Calculated properties

r²SCAN gives F2 O4 Rb1 S1 Sb1 (Pna2₁) a highest polar longitudinal frequency of 1252 cm-1. r2SCAN and HSE06 predicts that Pr2Mn2O3Se2 (I4/mmm) has a highest polar longitudinal frequency of 544 cm-1. r²SCAN gives B1 Ga7 N8 (Cm) a highest polar longitudinal frequency of 836 cm-1. r²SCAN predicts that Ga1 N1 O1 Zn1 (Pca2₁) has a highest polar longitudinal frequency of 716 cm-1. r²SCAN gives Ca1 Si1 Sr1 (Pnma) a highest polar longitudinal frequency of 277 cm-1. r2SCAN+rVV10 and HSE06 gives Co1 O8 Pt3 (R3̄m) a highest polar longitudinal frequency of 670 cm-1. r2SCAN+U and HSE06 predicts that Cr1 Er1 O6 Te1 (P3̄1c) has a highest polar longitudinal frequency of 750 cm-1. r2SCAN+U and HSE06 predicts that Cr2 Mn1 Ni1 O6 (R3) has a highest polar longitudinal frequency of 703 cm-1. r2SCAN and r2SCAN+rVV10 predicts that C1 O3 Tl2 (C2/m) has a highest polar longitudinal frequency of 1457 cm-1. r²SCAN predicts that Mg1 N2 Zr1 (Pnma) has a highest polar longitudinal frequency of 769 cm-1. r2SCAN+U and HSE06 gives Mn4 Ni1 O8 (C2/m) a highest polar longitudinal frequency of 723 cm-1. r2SCAN and r2SCAN+rVV10 predicts that SbF5 (C2/c) has a highest polar longitudinal frequency of 749 cm-1. r2SCAN+U and HSE06 gives Ni1 O3 Te1 (Pnma) a highest polar longitudinal frequency of 728 cm-1. r2SCAN and HSE06 predicts that Cs1 K2 O8 P2 Yb1 (P3̄m1) has a highest polar longitudinal frequency of 1165 cm-1. r²SCAN predicts that SrYAgS3 (C2/m) has a highest polar longitudinal frequency of 314 cm-1. r²SCAN predicts that Dy(SeO3)Cl (Pnma) has a highest polar longitudinal frequency of 909 cm-1.